At the WC level, AlIn2ScN4 in No. 65 shows an electron effective mass of 0.16 m0.